Simulation summary

* amorphous SiO_x (x = 1.75) in a supercell of composition Si40O70, one NH3 molecule, at one cell's bottleneck, in a ring of 7 Si and 6 O atoms, centred 2.39 Å from the nearest atom of the undisturbed glass, closest contact H to O 2.02 Å: PBE0-D3(BJ) on r²SCAN+rVV10 geometries (remark: not checked against measurements; the glass is a bond-switching model) activation energy of permeability (peak of the lowest-barrier path across the glass, gas-phase reference) 0.35 eV, diffusion activation energy ED (maximum along the most favourable pathway through the glass, measured from the most stable site) 1.04 eV